With r²SCAN, we obtain for ScSe [P63/mmc, hexagonal] a near-Fermi-level density of states (DOS, window half-width ≈ 0.2 eV) of 0.593 states/eV per atom, a mean magnitude of the group velocity on the Fermi surface of 4.034 10⁵ m/s, a G_VRH of 52.75 GPa, a polycrystalline Young's modulus (Hill) of 131.6 GPa, an elastic stiffness coefficient c11 of 134.2 GPa and an elastic stiffness coefficient c12 of 41.69 GPa.
Calculations on RbNa2CuS2 [I4/mmm, tetragonal] with HSE (remark: without LO-TO splitting) yield a highest phonon wavenumber at q = 0 (without LO–TO splitting) of 420 1/cm.
Calculations on ScAg5 [P4/mmm, tetragonal] with HSE yield a near-Fermi-level density of states (DOS, window half-width ≈ 0.2 eV) of 0.358 states/eV per atom.
Calculations on YHgNS [R-3m] with r2SCAN+D3(BJ) yield a frequency of the lowest Γ-point optical mode (negative values denote imaginary frequencies) of 32.12 1/cm.
With r²SCAN, we obtain for Rb2AlH5 [P4/mmm] a computed minimum direct energy gap of 3.119 eV.
With PBEsol+DMFT, we obtain for W2MnSe4Te2 [P3m1, trigonal] (remark: not the ground state) a computed bandgap of 0.0 eV.
Calculations on Mg3Ti4Al [P4/mmm, tetragonal] (on the lattice of Mg3Sc4Al) with PBEsol+SOC (remark: doubtful) yield a near-Fermi-level density of states (DOS, window half-width ≈ 0.2 eV) of 1.098 states/eV per atom, a highest spin magnetic moment among all atomic sites of 0.843 Bohr magnetons and a maximum absolute site-resolved orbital moment m_orb of 0.018 Bohr magnetons.
Calculations on Pb4SSe2Te [R3m, rhombohedral] (at 6 GPa) with GFN1-xTB (tight binding) yield a frequency of the lowest Γ-point optical mode (negative values denote imaginary frequencies) of 45.94 1/cm.
With r²SCAN, we obtain for CaAuAg [Imma, orthorhombic] a near-Fermi-level density of states (DOS, window half-width ≈ 0.2 eV) of 0.551 states/eV per atom, an isotropically averaged Drude plasma energy of 5.258 eV and an orientationally averaged ρλ figure of merit of 12.61 10⁻¹⁶ Ω m².
With PET-OMAD-S (machine-learned potential), we obtain for Pb3CdSTe3 [Amm2, orthorhombic] a G_VRH of 14.94 GPa, a polycrystalline Young's modulus (Hill) of 38.28 GPa, a Hill-averaged Poisson ratio of 0.281, a longitudinal wave velocity of the polycrystalline aggregate of 2.551 km/s, a transverse elastic wave velocity in the polycrystal of 1.407 km/s and a Debye temperature from elastic constants of 147.7 K.
With r²SCAN, we obtain for LaPO3 [R3m, rhombohedral] a formation enthalpy of -2.9 eV/atom.
Calculations on GeSiN2O [Cc, monoclinic] with GGA-PBEsol yield a G_VRH of 75.12 GPa, a polycrystalline Young's modulus (Hill) of 178.6 GPa, a Hill-averaged Poisson ratio of 0.189, a longitudinal wave velocity of the polycrystalline aggregate of 7.245 km/s and a transverse elastic wave velocity in the polycrystal of 4.487 km/s.
Calculations on ScZr2N [Cmmm] with r²SCAN yield an electron-phonon coupling constant λ of 0.479 and a 300 K electron mean free path of 4.707 nm.
With r²SCAN, we obtain for ZnSiO3 [R32, rhombohedral] (remark: without LO-TO splitting) a highest phonon wavenumber at q = 0 (without LO–TO splitting) of 824 1/cm.
With rigid-ion Morse (force field), we obtain for ordered Sn0.5Ge0.5O2 [I41md, tetragonal] a cell volume per atom of 11 Å3/atom.
Calculations on Mg2CdZnO4 [R-3m, rhombohedral] with GGA-PBEsol yield a bulk modulus B_0 of 160 GPa.